Calculated properties

r2SCAN + SOC gives triclinic Ag(C₂H₆N₂S)(CN) (space group #2) a valence-band spin splitting Δv of 0.00 meV, a spin-splitting parameter α of the valence band of 0.00 eV Å, a conduction-electron spin splitting of 0.00 meV and a CB spin-splitting coefficient α of 0.00 eV Å. r2SCAN + SOC predicts that trigonal Pb₃P₆O₆N₈ (space group #147) has a valence-band spin splitting Δv of 0.00 meV, a spin-splitting parameter α of the valence band of 0.00 eV Å, a conduction-electron spin splitting of 0.00 meV and a CB spin-splitting coefficient α of 0.00 eV Å. r2SCAN + SOC predicts that rhombohedral Li₂AgRhBr₆ (space group #146) has a valence-band spin splitting Δv of 110 meV and a conduction-electron spin splitting of 5 meV. r2SCAN + SOC predicts that monoclinic CsZn₄(BO₃)₃ (space group #13) has a valence-band spin splitting Δv of 0.00 meV, a spin-splitting parameter α of the valence band of 0.00 eV Å, a conduction-electron spin splitting of 0.00 meV and a CB spin-splitting coefficient α of 0.00 eV Å. r2SCAN + SOC gives orthorhombic Tl₃At₂Br (space group #71) a valence-band spin splitting Δv of 0.00 meV, a spin-splitting parameter α of the valence band of 0.00 eV Å, a conduction-electron spin splitting of 0.00 meV and a CB spin-splitting coefficient α of 0.00 eV Å. r2SCAN + SOC gives hexagonal WMo₂S₆ (space group #187) a valence-band spin splitting Δv of 0.00 meV and a conduction-electron spin splitting of 3 meV. r2SCAN + SOC gives monoclinic TlCaPO₄ (space group #11) a valence-band spin splitting Δv of 0.00 meV, a spin-splitting parameter α of the valence band of 0.00 eV Å, a conduction-electron spin splitting of 0.00 meV and a CB spin-splitting coefficient α of 0.00 eV Å. r2SCAN + SOC predicts that trigonal LaZrSbO₆ (space group #149) has a valence-band spin splitting Δv of 14 meV, a spin-splitting parameter α of the valence band of 0.13 eV Å and a conduction-electron spin splitting of 0.00 meV. r2SCAN + SOC predicts that rhombohedral CdI₂ (space group #166) has a valence-band spin splitting Δv of 0.00 meV, a spin-splitting parameter α of the valence band of 0.00 eV Å, a conduction-electron spin splitting of 0.00 meV and a CB spin-splitting coefficient α of 0.00 eV Å. r2SCAN + SOC gives triclinic HgAuF₅ (space group #2) a valence-band spin splitting Δv of 0.00 meV, a spin-splitting parameter α of the valence band of 0.00 eV Å, a conduction-electron spin splitting of 0.00 meV and a CB spin-splitting coefficient α of 0.00 eV Å. r2SCAN + SOC predicts that trigonal LiRaRhF₆ (space group #149) has a valence-band spin splitting Δv of 68 meV and a conduction-electron spin splitting of 28 meV. r2SCAN + SOC gives Na3SiO3(OH)·H2O (space group P21/c) a valence-band spin splitting Δv of 0.00 meV, a spin-splitting parameter α of the valence band of 0.00 eV Å, a conduction-electron spin splitting of 0.00 meV and a CB spin-splitting coefficient α of 0.00 eV Å. r2SCAN + SOC gives Ra2Sr2Sb2O (space group I4/mmm) a valence-band spin splitting Δv of 0.00 meV, a spin-splitting parameter α of the valence band of 0.00 eV Å, a conduction-electron spin splitting of 0.00 meV and a CB spin-splitting coefficient α of 0.00 eV Å. r2SCAN + SOC gives triclinic C₆H₁₀N₂₀O₆ (space group #2) a valence-band spin splitting Δv of 0.00 meV, a spin-splitting parameter α of the valence band of 0.00 eV Å, a conduction-electron spin splitting of 0.00 meV and a CB spin-splitting coefficient α of 0.00 eV Å. r2SCAN + SOC gives cubic ZnSi₂₃ (space group #223) a valence-band spin splitting Δv of 0.00 meV, a spin-splitting parameter α of the valence band of 0.00 eV Å, a conduction-electron spin splitting of 0.00 meV and a CB spin-splitting coefficient α of 0.00 eV Å. r2SCAN + SOC gives Tl2ZrSeS2 (space group P21/m) a valence-band spin splitting Δv of 0.00 meV, a spin-splitting parameter α of the valence band of 0.00 eV Å, a conduction-electron spin splitting of 0.00 meV and a CB spin-splitting coefficient α of 0.00 eV Å. r2SCAN + SOC gives AgNbO3 (space group Pm-3m) a valence-band spin splitting Δv of 0.00 meV, a spin-splitting parameter α of the valence band of 0.00 eV Å, a conduction-electron spin splitting of 0.00 meV and a CB spin-splitting coefficient α of 0.00 eV Å. r2SCAN + SOC predicts that Bi3SbTe6 (space group R-3m) has a valence-band spin splitting Δv of 0.00 meV, a spin-splitting parameter α of the valence band of 0.00 eV Å, a conduction-electron spin splitting of 0.00 meV and a CB spin-splitting coefficient α of 0.00 eV Å. r2SCAN + SOC predicts that monoclinic KBiP₂S₆ (space group #4) has a valence-band spin splitting Δv of 3 meV, a spin-splitting parameter α of the valence band of 0.08 eV Å and a conduction-electron spin splitting of 130 meV. r2SCAN + SOC gives orthorhombic TiO(SO₄) (space group #62) a valence-band spin splitting Δv of 0.00 meV, a spin-splitting parameter α of the valence band of 0.00 eV Å, a conduction-electron spin splitting of 0.00 meV and a CB spin-splitting coefficient α of 0.00 eV Å. r2SCAN + SOC gives hexagonal K₃NaRe₂O₉ (space group #194) a valence-band spin splitting Δv of 0.00 meV, a spin-splitting parameter α of the valence band of 0.00 eV Å, a conduction-electron spin splitting of 0.00 meV and a CB spin-splitting coefficient α of 0.00 eV Å. r2SCAN + SOC predicts that trigonal KAlW₂O₈ (space group #164) has a valence-band spin splitting Δv of 0.00 meV, a spin-splitting parameter α of the valence band of 0.00 eV Å, a conduction-electron spin splitting of 0.00 meV and a CB spin-splitting coefficient α of 0.00 eV Å. r2SCAN + SOC predicts that tetragonal Fr₄TlCl₅ (space group #79) has a valence-band spin splitting Δv of 1 meV and a conduction-electron spin splitting of 10 meV. r2SCAN + SOC gives hexagonal RbKRh₂O₄ (space group #187) a valence-band spin splitting Δv of 0.00 meV and a conduction-electron spin splitting of 0.00 meV.